{"formula": "H-covered Ge(100)-(2×1) at 1 ML (one H per dimer atom)", "case": "reaction Ge-H* + GaMe3 → Ge-GaMe2* + CH4 (ligand exchange on a hydrogen-ended surface), 1.28 nm² simulation cell", "xc": "r2SCAN+rVV10", "R(H-C) in the transition-state geometry, new bond [Å]": 1.58, "R(Ga-Ge) in the transition-state geometry, new bond [Å]": 2.75, "TS bond length of the Ge–H bond that is cleaved [Å]": 1.88, "TS bond length of the Ga–C bond that is cleaved [Å]": 2.16, "lower bound on the size of the imaginary frequency along the reaction coordinate at the TS [cm⁻¹]": 1049}
{"formula": "Co2Si", "sg": "Pnma", "case": "randomly placed Co atoms on Si sites, 6.2 per 100 lattice sites, or 19% of the Si sites, begun with parallel moments, atoms at rest, averaged over directions, two spin channels in parallel", "xc": "r2SCAN + Kubo-Greenwood on PBEsol geometries", "remark": "may be somewhat high, as the method gives the perfect crystal a resistivity too; spin mixing could raise it; unreliable and perhaps mostly an artifact, as the method gives even the perfect crystal a sizable resistivity; the host has few or slow carriers, so it may be off severalfold; functionals differ widely on it; any ferromagnetism of this host is weak, and may not be real; this functional tends to overestimate metals' moments", "electrical resistivity in the T → 0 limit [uOhm cm]": 69.3, "residual resistivity per unit defect concentration [μΩ cm per % of sites]": 11}
{"formula": "non-crystalline Ru60Ta15C25", "case": "liquid-quenched", "xc": "PBEsol", "remark": "some light atoms bonded to each other; a learned potential made the glass", "electronic DOS N(εF) per atom [states/(eV atom)]": 0.71}
{"formula": "CCHCHCHC adsorbed on Al/Cu-terminated θ-CuAl2(101)", "xc": "rev-vdW-DF2", "smallest bond length between C of the adsorbate and Al of the surface [Å]": 1.97, "smallest bond length between C of the adsorbate and Cu of the surface [Å]": 2.10, "longest carbon-carbon bond length in the adsorbate [Å]": 1.48, "d_C–H of the adsorbed species [Å]": 1.10}
{"formula": "wurtzite ZnO", "sg": "P63mc", "case": "S on O's site next to S on O's site, charge +1, spin 1/2, about Cs symmetry, nucleus: O with 4 Zn at 1.93 to 1.99 Å, 3.36 Å from the atom with the most spin, mean of 2 alike", "xc": "HSE06", "remark": "this charge is never the stable one", "Np↑ − Np↓ in the atom's PAW sphere [electrons]": 0.035}
{"formula": "gaseous IrMeF3", "case": "name: trifluoro(methyl)iridium", "xc": "G0W0@ωB97X-D3(BJ)//ωB97X-D3(BJ)", "remark": "not checked against measurements; a ground state's spin is unsure", "binding energy of occupied level 19 counted down from the HOMO, degenerate levels counted once [eV]": 16.7, "binding energy of occupied level 20 counted down from the HOMO, degenerate levels counted once [eV]": 17.1, "binding energy of occupied level 21 counted down from the HOMO, degenerate levels counted once [eV]": 17.9, "binding energy of occupied level 22 counted down from the HOMO, degenerate levels counted once [eV]": 18.1, "binding energy of occupied level 23 counted down from the HOMO, degenerate levels counted once [eV]": 18.6, "binding energy of occupied level 24 counted down from the HOMO, degenerate levels counted once [eV]": 23.5}
{"formula": "4H-silicon carbide", "sg": "No. 186", "case": "Mg_{Si}–Ga_{Si} complex, 4H polytype, charge 0, spin 3/2, on the hexagonal site of Si and the quasi-cubic site of Si, about Cs symmetry, nucleus: Si with 4 C at 1.86 to 1.88 Å, 3.89 Å from the atom with the most spin, mean of 2 alike", "xc": "r2SCAN on HSE06 geometries", "remark": "the isotropic part lacks core polarization", "A_iso(²⁹Si) [MHz]": 8.66, "anisotropic ²⁹Si hyperfine constant b (A∥ = a + 2b) [MHz]": -0.32}
{"formula": "cubic ZnS (F-43m) with Cl on 1.56% of the S sites (4.0×10²⁰ cm⁻³)", "case": "periodic array of neutral dopants, at the undoped r2SCAN lattice, no spin-orbit coupling", "xc": "TASK on r2SCAN geometries", "remark": "not checked against measurements", "EF − EC (rigid-band approximation, undoped host at the same electron concentration) [eV]": 0.638, "rigid-band density of states at the Fermi level of the undoped host at the same electron concentration [per eV per cm³]": 1.2e+21}
{"formula": "AlN (wurtzite), Mg content 25% and V content 12.5% of cation sites", "case": "unstressed, one Al30Mg12V6N48 SQS, +P to −P along the lowest unconstrained path located, 48 f.u. switched", "xc": "r2SCAN+rVV10", "volume per cation site (TS) [Å^3]": 22.33, "axial ratio c/a of the saddle-point configuration": 1.587, "calculated VBM–CBM gap (at the transition state) [eV]": 0.73}
{"formula": "inward diffusion of H at the Mo(111) surface", "case": "1.9 H atoms/nm², from its most stable site on the surface to that up to 2.15 Å deep", "xc": "RPBE on rescaled rev-vdW-DF2 geometries", "remark": "the same calculation in rev-vdW-DF2 missed its lab check; run without spin, though it may be magnetic", "overall energy barrier without zero-point correction [eV]": 1.47}
{"formula": "clean In0.5Ga0.5As(110)", "case": "O atom (bonded to C, and to Ga of the surface; accepting an H bond from O) of intact adsorbed acetylacetone (enol), adsorbed at a surface density of 0.69 × 10¹⁴ per cm²", "xc": "r2SCAN ΔSCF on r2SCAN+rVV10 geometries", "remark": "not checked against measurements; the alloy is an ordered stand-in", "initial-state part of the O 1s shift (relative to O bonded to C in gaseous Hacac) [eV]": 2.18}
{"formula": "amorphous SiO2 with 4.1 OH per nm²", "case": "band of the bend of OH bonded to Hf and Si (one mode per cell) at the reacting site after the step O-H* + O-Hf(OMe)3* → (O)2Hf(OMe)2* + MeOH (earlier: Hf(OMe)4 monomer binds at O-H and loses OMe as MeOH), 1.5 nm² cell", "xc": "PBEsol", "remark": "not checked against measurements; one small patch, and a learned potential made the glass; the product may have lower forms; rough, from few k-points", "IR band intensity per simulation cell (sum over both field directions parallel to the surface) [km/mol]": 37}
{"formula": "Si(100)-(2×1), with one OH and one H on each dimer, and every OH on the same side of the row", "case": "band of the Si-H stretch of SiH bonded to three Si (one mode per cell) at the reacting site after the step O-H* + O-HfCl3* → (O)2HfCl2* + HCl (earlier: HfCl4 binds at O-H and loses Cl as HCl), 1.2 nm² cell", "xc": "r2SCAN+rVV10", "remark": "the product may have lower forms", "⟨d⟩ of the stretching bonds [Å]": 1.494, "Cartesian harmonic force constant k coupling the two atoms along their bond [eV/Å²]": 16.0}
{"formula": "HF-induced splitting of the Si–N bond in a water-solvated silicon nitride cluster (SiF3-NHSi(NH2)3)", "case": "1 M etchant, 3 more waters treated explicitly, associative channel", "xc": "ωB97M-V/SMD//B3LYP-D4", "remark": "this method missed its lab check", "electronic energy of the third intermediate (an adduct) with respect to the isolated reactants [kJ mol⁻¹]": -145.5, "electronic energy ΔE of transition state 4 (Si–N bond rupture) referenced to the free reactants [kJ mol⁻¹]": -126.0, "product complex (PC) electronic energy relative to infinitely separated reactants [kJ mol⁻¹]": -141.9}
{"formula": "hafnium silicate", "sg": "No. 141", "case": "Sc_{Si} center, using elemental reference phases for the atomic chemical potentials", "xc": "r2SCAN with HSE06 band edges", "remark": "not converged with the cell's size; not checked against measurements", "formation energy with the Fermi level at midgap [eV]": 1.01, "preferred defect charge q with the electron chemical potential at mid-gap [e]": -1}
{"formula": "pristine Ti(0001)", "case": "ordered monolayer of the phosphonic acid C12H27O3P (R-PO(OH)2 → RPO3H* + ½ H2, R = dodecyl), packing density 3.37 molecules/nm², 1 per supercell", "xc": "rev-vdW-DF2", "remark": "this kind of calculation missed its lab check; r2SCAN+rVV10's magnetism here may be an artefact; such tilts were far too large; without spin, though the layer may be magnetic", "tail-group tilt (from surface normal) [°]": 52}
{"formula": "amorphous Ga2O3", "case": "Ga atom (bonded to 4 O; 3.29 Å from the defect) (the lower in coupling of 2 such) at interstitial H (charge -1; as H on metal; nearest metals Ga at 1.6 Å, Ga at 1.8 Å, Ga at 3.3 Å, Ga at 3.3 Å and Ga at 3.4 Å)", "xc": "HSE06 on r2SCAN geometries", "remark": "such values missed their lab check; a learned potential made the glass; usually not the lowest form at this charge; the sign means little, as η is near 1", "⁷¹Ga quadrupolar coupling constant C_Q [MHz]": 13.4}
{"formula": "vanadium nitride", "sg": "No. 187", "case": "Ag diffusion via vacancies, substitutional on the V site, paired with a V vacancy, chemical potentials limited by the elemental phases or spontaneous vacancy formation, competing compounds neglected", "xc": "optB86b-vdW on r2SCAN geometries", "remark": "the same calculation in r2SCAN missed its lab check; a structure wasn't relaxed in its final electronic state; diffusion in real samples may be far faster", "diffusion activation energy at the equilibrium vacancy concentration under V-rich conditions [eV]": 7.03, "diffusion activation energy at the equilibrium vacancy concentration under N-rich conditions [eV]": 4.30}
{"formula": "amorphous indium gallium zinc oxide with an atomic ratio of In:Ga:Zn = 1:3:2", "case": "O atom (bonded to 2 Ga and 1 Zn; 3.69 Å from the defect) at an O vacancy (charge +2; the missing O was bonded to 1 In, 2 Ga and 1 Zn; nearest metals In at 2.0 Å, Ga at 2.3 Å, Zn at 2.4 Å, Ga at 2.4 Å and In at 2.7 Å)", "xc": "r²SCAN", "remark": "not checked against measurements; a learned potential made the glass; includes a lasting rearrangement of the glass; without the cell's charged background, about 0.2 eV higher per unit of positive charge; with the core hole its sign may differ", "O 1s binding energy shift in the initial-state approximation, relative to the O mean in the pristine film [eV]": 0.48, "initial-state O 1s core-level shift (CLS) from the same atom's binding energy in the pristine structure [eV]": 0.27}
{"formula": "zinc-blende GaAs", "sg": "F-43m", "case": "B on Ga's site next to a vacancy of Ga, charge -2, spin 1/2, about Cs symmetry", "xc": "DD-PBE0 on HSE06 geometries", "integrated spin density summed over all As sites [electrons]": 0.85, "integrated spin density summed over all B sites [electrons]": 0.01, "integrated spin density summed over all Ga sites [electrons]": 0.13}
{"formula": "amorphous In-Ga-O with In:Ga = 1:1", "case": "O atom (bonded to 1 In and 2 Ga; 2.55 Å from the defect) at an O vacancy with one H 3.2 Å away (charge -1; as H on metal; the missing O was bonded to 3 In and 1 Ga; the metals nearest to the vacant site are Ga at 1.7 Å, In at 1.8 Å, In at 2.5 Å, Ga at 3.6 Å and Ga at 3.7 Å)", "xc": "HSE06 on r2SCAN geometries", "remark": "such values missed their lab check; a learned potential made the glass; metals trap two of the electrons, and in HSE06 such forms are almost never as stable as charge +1", "¹⁷O quadrupolar coupling constant C_Q [MHz]": 4.71}
{"formula": "gaseous BMe2(CH2Ph)", "case": "name: (benzyl)dimethylborane", "xc": "G0W0@ωB97X-D3(BJ)//ωB97X-D3(BJ)", "binding energy of occupied level 13 counted down from the HOMO, degenerate levels counted once [eV]": 15.4, "binding energy of occupied level 14 counted down from the HOMO, degenerate levels counted once [eV]": 17.0, "binding energy of occupied level 15 counted down from the HOMO, degenerate levels counted once [eV]": 19.0, "binding energy of occupied level 16 counted down from the HOMO, degenerate levels counted once [eV]": 19.6}
{"formula": "TiN(001)–amorphous Ta2O5–TiN(001) junction with O added at an areal density of 5.2 nm⁻²", "case": "Ti atom (bonded to 5 N at 1.93 to 2.13 Å; 2.2 Å from the defect's centre; in the electrode's outer plane) at an O vacancy (1.9 Å into the amorphous Ta2O5 from the electrode's outer plane) in a stack", "xc": "r²SCAN", "remark": "one small model of the interface; a lower structure may be missing", "Bader charge on Ti in the ground state [e]": 1.94}
{"formula": "amorphous In-Ga-Zn oxide (In:Ga:Zn = 2:1:3)", "case": "In atom (bonded to 6 O; to 5 O without the defect; 3.34 Å from the defect) at interstitial H (charge -1; as H on metal; nearest metals Ga at 1.6 Å, Zn at 1.9 Å, Zn at 3.1 Å, In at 3.2 Å and In at 3.3 Å)", "xc": "r²SCAN", "remark": "not checked against measurements; a learned potential made the glass; usually not the lowest form at this charge; includes a lasting rearrangement of the glass; without the cell's charged background, about 0.2 eV higher per unit of positive charge; with the core hole its sign may differ", "In 1s binding energy shift in the initial-state approximation, relative to the In mean in the pristine film [eV]": 0.00, "initial-state In 1s core-level shift (CLS) from the same atom's binding energy in the pristine structure [eV]": -0.31}